Calculated properties

At the HSE06 level, trigonal KCaRuCl6 [P-31c] shows a calculated band gap of 2.20 eV.
According to HSE06, monoclinic TiV2Se4 [C2/m] has a calculated least direct gap of 0.69 eV.
At the r²SCAN level, hexagonal BaLa2Cu6 [P6/mmm] shows a states at the Fermi level of 0.57 per eV per atom.
According to r²SCAN, monoclinic CaSn(AsO4)2 [C2/m] has a formation energy of -1.88 eV per atom.
At the r²SCAN level, monoclinic Ac(OH)2Br [P21/m] shows an energy above hull of 0.0 meV/atom, a cohesive energy of 4.78 eV/atom, a density of 6.10 g/cm³ and a formation energy with spin-orbit coupling of -2.243 eV/atom.
According to r²SCAN, orthorhombic Ca2LaAu3 [Cmmm] has an elastic constant (C44) of 26.9 GPa, an elastic constant (C55) of 26.3 GPa and an elastic constant (C66) of 23.8 GPa.
According to HSE06, triclinic Ba2Zn7F18 [P-1] has a calculated band gap of 6.74 eV.
At the HSE06 level, YVSe4 [P-1] shows a calculated least direct gap of 1.90 eV and a calculated band gap with spin-orbit coupling of 1.75 eV.